MgCdIn4O8 (F-43m) by PBEsol => lowest optical-branch frequency at the BZ center (negative for an imaginary mode) 80.62 cm^-1, direction-averaged optical dielectric constant 4.467, orientationally averaged refractive index in the long-wavelength limit 2.114, n_e − n_o 0.000
tetragonal Ti2ScRbO6 (No. 121), at 10 GPa by PBEsol => volume per atom 10.7 Å3/atom